Calculated properties

ZrGe2 (P6222) by HSE06 → density of states within about 0.2 eV of the Fermi energy 0.292 states/eV per atom
Sb₂O₂Se (Immm, #71), at 1 gigapascals by r2SCAN → average volume per atom 20.5 Å3/atom
K₈NaLi₃P₄ (potassium sodium lithium phosphide) (Imm2, #44) by TPSS (remark: doubtful: it includes the strain energy of another functional's geometry) → enthalpy of formation -0.35 eV/atom
SnSiO4 (F-43m) by PBEsol → lowest optical phonon frequency at Γ (imaginary shown as negative) -120.6 cm^-1, average high-frequency dielectric constant 2.255, directionally averaged long-wavelength refractive index 1.502, refractive index difference ne − no 0.000
Ir-Al compound Ir₃Al (I4/mcm, #140), biaxial ε∥ = +2%, (001) plane by r2SCAN → density of states within about 0.2 eV of the Fermi energy 0.756 states/eV per atom, ΔE vs. the undeformed cell 14.82 meV per atom, mean in-plane stress (negative in compression) 7.693 GPa
Fe₆AlGe₂ (iron aluminum germanide) (P6̄2m, #189) by LDA → total magnetic moment per atom 1.40 μB per atom
In₃Ga₃N₃PAs₂ (P1, #1) by PBEsol → density of states within about 0.4 eV of the Fermi energy 0.186 states/eV per atom
Ta4CrFe3 (I4/mmm) by PBEsol → a-axis lattice constant 4.282 Å, c-axis length 24.30 Å, D_calc 14.06 g/cc, nearest-neighbor distance averaged over all atoms 2.620 Å